Q: What does HSE06 give for Cd substituting for Sn in Pd9Sn2Bi in P4/mmm (25% Cd) (remark: doubtful: the average over energy may be far from the value at the Fermi level itself, and can even change the other way)?
A: The mean density of states in a window of roughly ±0.4 eV centred on EF is 0.213 states/eV per atom.

Task: estimate the r2SCAN+rVV10 result for Zr4Co7Ge3Si3 in #160.
Answer: mean density of states in a window of roughly ±0.4 eV centred on EF 0.497 states/eV per atom

Task: estimate the PBEsol result for the niobium boride Nb3B2 in #127.
Answer: mean density of states in a window of roughly ±0.4 eV centred on EF 0.308 states/eV per atom

Task: estimate the optPBE-vdW result for Ru on the Ir site in FeIr4Co3 intermetallic in #12 (1/16 substitution).
Answer: mean density of states in a window of roughly ±0.4 eV centred on EF 1.401 states/eV per atom, degree of spin polarisation around EF -2.52 %, M_tot per cell 17.7 Bohr magnetons and maximum site-projected spin moment 2.401 Bohr magnetons

Task: estimate the LDA result for a substitutional Pb impurity in hcp Al in #194 (1/48 substitution).
Answer: mean density of states in a window of roughly ±0.4 eV centred on EF 0.446 states/eV per atom

Task: estimate the LDA result for the barium niobium titanium oxide Ba3Nb2TiO9 in #164.
Answer: mean density of states in a window of roughly ±0.4 eV centred on EF 0.242 states/eV per atom

Task: estimate the LDA result for Ga substituting for Al in HfTiAl4 in F-43m (1 in 32).
Answer: mean density of states in a window of roughly ±0.4 eV centred on EF 0.441 states/eV per atom

Task: estimate the PBEsol result for Pb on the Si site (4-fold site) in lanthanum platinum aluminum silicide La2Pt4AlSi3 in #21 (1/9 substitution).
Answer: mean density of states in a window of roughly ±0.4 eV centred on EF 0.530 states/eV per atom

Task: estimate the PBEsol result for MgMoFe4 in F-43m (remark: doubtful).
Answer: mean density of states in a window of roughly ±0.4 eV centred on EF 0.995 states/eV per atom, degree of spin polarisation around EF -6.92 % and maximum site-projected spin moment 1.611 Bohr magnetons

Task: estimate the HSEsol result for the calcium rhodium platinum silicide Ca2RhPt3Si4 in #21.
Answer: mean density of states in a window of roughly ±0.4 eV centred on EF 0.276 states/eV per atom

Q: What does r2SCAN+SOC give for Ta2Nb2Ru intermetallic in #139?
A: The mean density of states in a window of roughly ±0.4 eV centred on EF is 0.613 states/eV per atom.

Q: What does SOGGA give for Ti6Ru4CuRh in I4/mmm?
A: The mean density of states in a window of roughly ±0.4 eV centred on EF is 0.580 states/eV per atom and the mixing energy relative to Ti3Ru2Cu and Ti3Ru2Rh in the P4/mmm structure is -3.386 meV per atom.